{"formula": "monoclinic calcium palladium fluoride CaPd₃F₉", "sg": "Cc", "xc": "DFT (r2SCAN)", "average volume of calcium atoms by Bader partitioning [Å3]": 11.8, "average volume of palladium atoms by Bader partitioning [Å3]": 15.9, "average volume of fluorine atoms by Bader partitioning [Å3]": 13.9}
{"formula": "SrMnAsF", "sg": "P4/nmm", "xc": "DFT (r2SCAN)", "average volume of strontium atoms by Bader partitioning [Å3]": 17.6, "average volume of manganese atoms by Bader partitioning [Å3]": 14.1, "average volume of arsenic atoms by Bader partitioning [Å3]": 31.6, "average volume of fluorine atoms by Bader partitioning [Å3]": 14.4}